| Formula | System | Method | Remark | Log10 of the Eyring rate per bond in s⁻¹ (80 °C, 1 mol/L of etchant) | Log10 of the Eyring rate per bond in s⁻¹ (160 °C, 1 mol/L of etchant) |
|---|---|---|---|---|---|
| the aqueous cleavage of the Si-O bond of Si(CH3)3-OSiH3 (a cluster model of a low-k organosilicate) by water (helped by H3PO4) | 3 further explicit waters, etchant at 1 mol/L, direct path with no adduct | ωB97M-V/C-PCM//B3LYP-D4 | this method missed its lab check; the change with temperature is unreliable | -5.1 | -3.6 |